DFT results

| Crystal | Space group | Functional | Remark | Result |
|---|---|---|---|---|
| Au5Sn | C2/m, no. 12 | GGA-PBEsol | doubtful: two programs disagree under PBEsol | 589 nm extinction coefficient 4.194; optical constant n at 193 nm 1.572 |
| HgS | Pmn21, no. 31 | r²SCAN | doubtful: two programs disagree under PBEsol | 589 nm extinction coefficient 0.587 |